DFT results

Crystal & Symmetry & Case & Functional & Remark & Result & experiment \\
\hline
thulium stannate & #227 & neutral missing O atom & HSE06 & 4f moments left out & change of the net moment by a vacancy 0.00 μB & - \\
Gd(CN2)Cl & P21/m & - & r2SCAN & - & largest atomic moment 6.91 μB; magnetisation 0.00 T; lead of parallel spins over the best other order -1 meV per magnetic atom & - \\
AlCuGeSe4 & #82 & - & HSE06 & - & calculated band gap 2.06 eV & AlCuGeSe4 (tetragonal): band gap 2.34 eV \\
Co2In8Tc & #65 & - & r2SCAN & - & density 7.83 g/cm³; energy above competing phases 69 meV/atom; cohesive energy 3.16 eV/atom; states at Fermi level 0.34 per eV per atom & - \\
BNZr3 & #63 & - & r2SCAN & - & shear modulus 92 GPa; Young's modulus 236 GPa & - \\
Al4Co3Cu & #123 & - & r2SCAN & - & magnetic moment 0.00 μB per atom & - \\
strontium zinc niobate & #164 & - & r2SCAN & - & volume 12.9 Å³ per atom & - \\
CuPt-ordered AlAs2Ga (11-20) & - & - & r2SCAN & on (11−20), next to Al and As & barrier to splitting adsorbed H2 in r2SCAN 0.81 eV; barrier to splitting gaseous H2 in r2SCAN 0.751 eV; energy of H2's fragments side by side in r2SCAN -0.24 eV & - \\
CaZnSiO4·H2O & #9 & - & PBEsol & - & bulk modulus 95 GPa & - \\
FeGaMn (210) & #62 & - & r2SCAN & - & adsorption energy of H by r2SCAN -0.71 eV; adsorption energy of S by r2SCAN -2.23 eV; adsorption energy of H less that of S by r2SCAN 1.52 eV & - \\
cobalt ditelluride & #164 & - & r²SCAN+rVV10 & - & magnetic moment 0.00 μB per atom & - \\
InSm2Te & #63 & - & r²SCAN+rVV10 & 4f moments left out & magnetic moment 0.00 μB per atom & - \\
Cu3NbO4 (101) & #121 & - & r2SCAN & perhaps lowered by a distortion & surface energy 0.31 J/m² & - \\
BiF40Sb7 & #2 & - & rev-vdW-DF2 & - & density 4.23 g/cm³; energy above competing phases 0 meV/atom & - \\
Ca2Sc2O5 & C2/m & - & r2SCAN & - & magnetic moment 0.00 μB per atom & - \\
KPtSb2 (150) & #63 & - & r²SCAN+rVV10 & - & work function 3.97 eV & - \\
Nd3Se2I5 & Pnma & - & r²SCAN+rVV10 & - & bulk modulus 39 GPa & - \\
AgIn8La2 (001) & #123 & - & r2SCAN & - & work function 4.11 eV & - \\
CuInMo2O8 & C2/c & - & r2SCAN & - & formation energy -1.86 eV per atom & - \\
AsFe53 & #155 & - & r2SCAN & - & volume 12.2 Å³ per atom & - \\
CoNiPt2 & #123 & - & r2SCAN & - & magnetic moment 0.93 μB per atom & - \\
Se6Ta2Zr & #12 & - & r²SCAN+D4 & - & volume 23.5 Å³ per atom & - \\
arsenopyrite-type AsFeSe & - & - & r2SCAN & - & magnetic moment 0.00 μB per atom & - \\
AuCeRh2 & #225 & - & r2SCAN & - & volume 17.7 Å³ per atom & - \\